Q: What does ωB97X-D3(BJ) give for the homogeneous gas-phase reaction of the Zr(N(CH3)2)4 precursor with SiH4 (silylated product Zr(N(CH3)2)3(SiH3), byproduct HN(CH3)2)?
A: The Zr-N distance (reacting bond in the first reactant) is 2.05 Å, the Zr-N Mayer bond order (reacting bond in the first reactant) is 0.90, the Hirshfeld charge on the Zr in the first reactant is 0.67 e, the H-Si distance (reacting bond in the second reactant) is 1.48 Å and the H-Si Mayer bond order (reacting bond in the second reactant) is 0.96.